formula	space group	case	theory	remark	defect formation energy [eV]
AgGaSn2O6	R3	neutral antisite Ga on the Ag sublattice (Ga_Ag), supercell size: 40 atoms, reference: pure elements	r2SCAN meta-GGA	doubtful: it includes the strain energy of another functional's geometry	-0.8
In3AlP3Sb	Amm2	neutral Al vacancy defect (Vac_Al), supercell size: 32 atoms, reference: pure elements	DFT (PBE)	-	3.2
L12 VPt3	-	neutral B in an interstitial position (B_i), supercell of 32 atoms, under platinum-rich conditions	r2SCAN meta-GGA	doubtful: it includes the strain energy of another functional's geometry	0.5
In3Ga2AlN6	Cm	neutral Ga vacancy defect (Vac_Ga) (site 2 of 2), supercell size: 36 atoms, reference: pure elements	r2SCAN meta-GGA	-	7.2
FeB-type HfSi	Pnma	neutral Si vacancy, 32-atom cell, Hf-rich	PET-OMat-S (machine-learned potential)	-	0.5
LaCuGa3	I4mm	neutral La vacancy defect (Vac_La), supercell size: 25 atoms, reference: pure elements	optB88-vdW	doubtful: it includes the strain energy of another functional's geometry	3.9
BaMg2Zn2Si3	P-4m2	neutral Si vacancy defect (Vac_Si) (5-fold site), supercell size: 32 atoms, reference: pure elements	r2SCAN meta-GGA	doubtful: it includes the strain energy of another functional's geometry	1.4
Janus SnSSe	P3m1	neutral Sn-on-Se antisite, 27-atom cell, from the pure elements	SevenNet-l3i5+D3(BJ) (machine-learned potential)	-	0.8
In2GaP2As	P3m1	neutral In-on-As antisite, 24-atom cell, from the pure elements	PET-OMAD-S (machine-learned potential)	-	1.9
Be2YN2Br	P-6m2	neutral N vacancy defect (Vac_N), supercell size: 24 atoms, reference: pure elements	MACE-MPA-0 (machine-learned potential)	-	2.1
Cs3TeF	Pm-3m	neutral Te vacancy defect (Vac_Te), supercell size: 35 atoms, reference: pure elements	r2SCAN meta-GGA	-	4.5
Cd2AsP3	C2	neutral P vacancy defect (Vac_P) (next to 2 P), supercell size: 24 atoms, reference: pure elements	PET-MAD-S 1.6 (machine-learned potential)	-	1.7
L10 MnGa	-	neutral antisite Ga on the Mn sublattice (Ga_Mn), supercell of 32 atoms, under gallium-rich conditions	MACE-MPA-0 (machine-learned potential)	-	0.4
BiSb3Se3Te3	-	neutral Se vacancy defect (Vac_Se) (next to 1 Bi and 5 Sb) in a sheet, supercell size: 20 atoms, reference: pure elements	DFT (PBEsol)	-	1.8
SnGeSSe	R3m	neutral Se interstitial, 28-atom cell, from the pure elements	DFT (PBE)	doubtful: it includes the strain energy of another functional's geometry	1.8
Na6Cl5Br	C2/m	neutral Na vacancy defect (Vac_Na) (next to 1 Br and 5 Cl), supercell size: 36 atoms, reference: pure elements	r2SCAN+D4	doubtful: it includes the strain energy of another functional's geometry	5.3
ScAl3O6	R3	neutral O vacancy (site 1 of 2), 40-atom cell, from the pure elements	DFT-LDA	doubtful: it includes the strain energy of another functional's geometry	7.4
InPS4	I-4	neutral In vacancy defect (Vac_In), supercell size: 30 atoms, reference: pure elements	r2SCAN meta-GGA	doubtful: it includes the strain energy of another functional's geometry	4.6
wurtzite GaN	P63mc	neutral Ga vacancy defect (Vac_Ga), supercell of 36 atoms, under nitrogen-rich conditions	DFT (PBE)	-	6.0
ZrPtSi2	Pmn21	neutral Pt vacancy defect (Vac_Pt), supercell size: 32 atoms, reference: pure elements	DFT (PBE)	doubtful: it includes the strain energy of another functional's geometry	2.0
TiSiN2O	Cc	neutral Si-on-Ti antisite, 40-atom cell, from the pure elements	r2SCAN meta-GGA	-	0.7
Ge5Si7	R3	neutral Ge vacancy defect (Vac_Ge) (site 2 of 5), supercell of 24 atoms, under silicon-rich conditions	DFT (PBEsol)	-	3.2
HfZr	P-6m2	neutral Hf vacancy defect (Vac_Hf), supercell of 36 atoms, under hafnium-rich conditions	DFT (PBE)	-	2.2
α-Ga2O3	R-3c	neutral Ga vacancy defect (Vac_Ga), supercell of 40 atoms, under gallium-rich conditions	DFT (PBEsol)	-	9.3